Simulation summary

[DFT-PBEsol] PbCdSe2 [Pmn21]: directional harmonic mean hole mass ⟨1/mh*⟩⁻¹ = 0.350 m0, VRH shear modulus G = 17.07 GPa, E_Hill = 45.66 GPa, VRH Poisson's ratio = 0.337, isotropic aggregate VP = 3.031 km/s
[DFT (LDA)] SnGe3S2Se2 [Pm]: effective mass of electrons = 0.31 m0